Formula	System	Theory	Remark	Result
amorphous indium zinc oxide with an atomic In:Zn ratio of 5:1	Zn atom (bonded to 5 O at 1.99 to 2.25 Å), quenched sample no. 2, free of defects	r²SCAN with semicore states	such values missed their lab check; a learned potential made the glass	⁶⁷Zn NQCC (C_Q) 22.2 MHz
amorphous oxide with a metal composition of In:Ga:Zn = 1:1:4	Zn atom (bonded to 4 O; 3.45 Å from the defect) at an O vacancy holding one H (charge +1; as H on metal; the missing O was bonded to 4 Zn; nearest metals Zn at 2.0 Å, Zn at 2.0 Å, Zn at 2.0 Å, Zn at 3.0 Å and Zn at 3.4 Å)	DFT (r2SCAN)	such values missed their lab check; a learned potential made the glass; the sign means little, as η is near 1	⁶⁷Zn NQCC (C_Q) 32.0 MHz; asymmetry parameter of the nuclear quadrupole interaction 0.97
amorphous oxide with a metal composition of In:Ga:Zn = 1:3:2	Zn atom (bonded to 4 O; 3.19 Å from the defect) at interstitial H (charge -1; as a hydroxyl; nearest metals Zn at 2.2 Å, Ga at 2.5 Å, Ga at 2.7 Å, In at 2.8 Å and Ga at 3.0 Å)	LAK on r²SCAN geometries	such values missed their lab check; a learned potential made the glass; it may ionize in a larger cell; metals trap two of the electrons, and in HSE06 such forms are almost never as stable as charge +1; includes a lasting rearrangement of the glass	⁶⁷Zn NQCC (C_Q) 27.2 MHz
amorphous indium zinc oxide with an atomic In:Zn ratio of 1:1	Zn atom (bonded to 4 O at 1.92 to 2.05 Å) (the higher in coupling of 2 such), quenched sample no. 2, free of defects	r²SCAN with semicore states	such values missed their lab check; a learned potential made the glass	⁶⁷Zn NQCC (C_Q) 24.1 MHz
InGaZnO₄ in a low-density amorphous state at 5.24 g/cm³	Zn atom (bonded to 3 O; to 4 O without the defect; 2.48 Å from the defect) at an O vacancy (charge 0; the missing O was bonded to 1 Ga and 3 Zn; nearest metals Ga at 1.6 Å, Zn at 1.7 Å, Zn at 2.5 Å, Zn at 2.6 Å and Zn at 3.7 Å)	HSE06 on r²SCAN geometries	such values missed their lab check; a learned potential made the glass	⁶⁷Zn NQCC (C_Q) 52.9 MHz
amorphous In-Ga-Zn oxide (In:Ga:Zn = 2:1:1)	Zn atom (bonded to 4 O and 1 H; to 4 O without the defect; 1.95 Å from the defect) at interstitial H (charge -1; as H on metal; nearest metals In at 1.8 Å, Zn at 2.0 Å, In at 2.8 Å, In at 2.9 Å and Ga at 2.9 Å)	DFT (r2SCAN)	such values missed their lab check; a learned potential made the glass; usually not the lowest form at this charge	⁶⁷Zn NQCC (C_Q) -32.8 MHz; asymmetry parameter of the nuclear quadrupole interaction 0.27
amorphous indium zinc oxide with an atomic In:Zn ratio of 1:2	Zn atom (neighbours O at 1.88, 1.98 and 2.01 Å; H at 1.68 Å; nearest metal Zn at 2.88 Å; 1.68 Å from the defect) at an O vacancy holding two H (charge 0; as two H on metals; the missing O was bonded to 4 In; nearest metals In at 2.3 Å, In at 2.6 Å, In at 2.6 Å, In at 2.8 Å and Zn at 3.0 Å)	HSE06 on r²SCAN geometries	such values missed their lab check; a learned potential made the glass	⁶⁷Zn NQCC (C_Q) 14.8 MHz; asymmetry parameter of the nuclear quadrupole interaction 0.68
amorphous oxide with a metal composition of In:Ga:Zn = 2:1:2	Zn atom (bonded to 4 O; 3.50 Å from the defect) at an O vacancy holding one H (charge +1; as H on metal; the missing O was bonded to 2 In and 2 Zn; nearest metals Zn at 1.8 Å, Zn at 1.9 Å, In at 2.2 Å, In at 2.6 Å and Ga at 3.4 Å)	LAK on r²SCAN geometries	such values missed their lab check; a learned potential made the glass	⁶⁷Zn NQCC (C_Q) 17.4 MHz